* Mg3Zr2Ga3 in No. 47: HSE12 DOS within ~0.4 eV of EF 0.267 states/eV per atom
* Rb2ZnTe2 in No. 72, As replacing Te, 1 in 12: HSE06 lattice constant a 7.587 Å, cell length b 14.64 Å, cell length c 7.060 Å, average of the 2 shortest interatomic distances from the doping site 2.510 Å, lattice volume change on a per-atom basis -0.811 %
* Cs2CrF6, slab model of the (110) surface, about 13 Å thick, with H for the outermost F: HSE06 theoretical VBM–CBM gap 0.83 eV
* Cu2CoSiO5 in No. 12: r²SCAN V/N 11.2 A^3/atom
* MgV2ZrO6 in R3, neutral O vacancy (site 2 of 2), 40-atom cell: HSEsol (remark: doubtful) theoretical largest spacing between adjacent energy levels near the Fermi level 0.960 eV
* Cd2HgO3(10-10) in No. 166, 4.9 Å film: LDA (remark: doubtful: it includes the strain energy of another functional's geometry) surface energy per unit area 1.26 J/m^2
* Ta2Ga2O2BrCl7 in P1: rev-vdW-DF2 V/N 23.4 A^3/atom
* CrCo5Ga4(110) in No. 123, 8.0 Å film: GGA-PBEsol surface energy per unit area 1.91 J/m^2